First-principles data

Q: What does r²SCAN+U give for Sr2VO4 (space group P21/c)?
A: The r.m.s. amplitude of vibration of oxygen parallel to the a axis at 298 K is 0.102 Å, the root-mean-square displacement of oxygen atoms along b at 298 K is 0.104 Å and the rms thermal displacement of O atoms parallel to c at 298 K is 0.110 Å.